Calculated properties

According to rVV10, a 2D slab of TiSnS₃Se (Cm) (2 layers) has a density of states within about 0.2 eV of the Fermi level of 0.231 states/eV per atom.

At the HISS level, Hf₄AlC₂Se (112̄0) (P6̄m2) (6.6 Å film) shows a density of states within about 0.2 eV of the Fermi level of 0.381 states/eV per atom.

According to HSE06, the (110) surface of TaNb3Ru4 (P4/mmm) (8.6 Å film) has a density of states within about 0.2 eV of the Fermi level of 0.656 states/eV per atom.

At the AM05 level, MoNi₄ (101) (I4/m) (11.9 Å film) shows a density of states within about 0.2 eV of the Fermi level of 1.028 states/eV per atom.

At the r²SCAN level, InSn₂Sb (110) (I4̄2d) (7.0 Å film) shows a density of states within about 0.2 eV of the Fermi level of 0.222 states/eV per atom.

According to PBEsol, LaRuFeSi₂ (100) (I4̄m2) (6.2 Å film) has a density of states within about 0.2 eV of the Fermi level of 0.750 states/eV per atom, a spin polarisation near the Fermi level of -17.52 % and a largest spin moment on one atom of 2.057 μB.

According to LDA, IrNi₅ (101̄0) (P6̄2m) (15.0 Å film) has a density of states within about 0.2 eV of the Fermi level of 1.743 states/eV per atom, a spin polarisation near the Fermi level of -43.23 % and a largest spin moment on one atom of 0.725 μB.

According to PBEsol, TiMo₈ (110) (I4/mmm) (13.3 Å film) (remark: doubtful) has a density of states within about 0.2 eV of the Fermi level of 0.788 states/eV per atom.